First-principles data

[PET-MAD-S 1.6 (machine-learned potential)] WPt3 (P63/mmc): formation energy from the elements = -0.19 eV/atom
[r2SCAN+SOC] YbAuIn2 (Cmcm): formation energy from the elements = -0.65 eV/atom
[GGA-PBEsol] Zr6AlAs2 (P-62m): formation energy from the elements = -0.77 eV/atom
[AM05] NiAu4 (I4/m): formation energy from the elements = 0.08 eV/atom
[r2SCAN meta-GGA] Ti2Pd3Ag (P4/mmm) (remark: doubtful: it includes the strain energy of another functional's geometry): formation energy from the elements = -0.43 eV/atom
[GGA-PBEsol] ordered Mg0.5Cd0.5S0.5Se0.5 (Pmn21): formation energy from the elements = -0.97 eV/atom
[r2SCAN+D3(BJ)] PdAgZn2 (Fm-3m): formation energy from the elements = -0.31 eV/atom
[MACE-MPA-0 (machine-learned potential)] PbSbO2I (Cmcm): formation energy from the elements = -1.27 eV/atom
[SCAN] Ba2SiTeS3 (Cc) (remark: doubtful: it includes the strain energy of another functional's geometry): formation energy from the elements = -1.70 eV/atom
[DFT-LDA] VNi3 (Pmmn) (remark: doubtful: it includes the strain energy of another functional's geometry): formation energy from the elements = -0.27 eV/atom
[PET-OMat-S (machine-learned potential)] Sc2Zn (I4/mmm): formation energy from the elements = -0.23 eV/atom
[MACE-MPA-0 (machine-learned potential)] BaSrMgPd (R3m): formation energy from the elements = -0.36 eV/atom
[r2SCAN meta-GGA] Sc10Sb3As5Se2 (Pm): formation energy from the elements = -1.52 eV/atom
[rVV10] CrMnSe4 (P2/m): formation energy from the elements = -0.44 eV/atom
[r2SCAN meta-GGA] ordered CoGe0.2Si0.8 (P4/m): formation energy from the elements = -0.18 eV/atom
[vdW-DF-cx] Rh4Al (I4/m) (remark: doubtful: it includes the strain energy of another functional's geometry): formation energy from the elements = -0.37 eV/atom
[r2SCAN+D3(BJ)] Cu3In (P63/mmc) (remark: doubtful: it includes the strain energy of another functional's geometry): formation energy from the elements = -0.01 eV/atom
[r2SCAN+rVV10] ScGa11Ge6O30 (P1) (remark: doubtful: it includes the strain energy of another functional's geometry): formation energy from the elements = -2.09 eV/atom
[r2SCAN+rVV10] FePd3Cu (Cmcm): formation energy from the elements = -0.17 eV/atom
[HSE06 hybrid DFT] Mg2Fe3P (R-3m) (remark: not the ground state; doubtful: it includes the strain energy of another functional's geometry): formation energy from the elements = -0.02 eV/atom
[HSE06 hybrid DFT] LaPd2Ga (R-3m) (remark: doubtful: it includes the strain energy of another functional's geometry): formation energy from the elements = -0.99 eV/atom
[optB88-vdW] ordered Ba1.5Sr0.5Cu2O3 (P1) (remark: doubtful: it includes the strain energy of another functional's geometry): formation energy from the elements = -1.94 eV/atom
[WC] Co5Cu2Al7 (P4/mmm) (remark: doubtful: it includes the strain energy of another functional's geometry): formation energy from the elements = -0.51 eV/atom
[r2SCAN meta-GGA] La6NbO12 (R-3): formation energy from the elements = -3.49 eV/atom